When cubic NiB3 (Pm-3) is calculated with DFT-r2SCAN, the calculated energy gap is 0.00 eV.
We ran DFT-HSE06 on monoclinic TeO2 (P21/c) (remark: without spin-orbit coupling) and found that its calculated energy gap is 0.00 eV. Experiment gives TeO2 (amorphous) an optical gap of 3.79 eV (UV optical absorption).
When ZrAsSe (Immm) is calculated with r2SCAN+D4, the calculated energy gap is 0.00 eV.
When tetragonal Al3MnTi4 (P4/mmm) is calculated with DFT-r2SCAN, the calculated energy gap is 0.00 eV.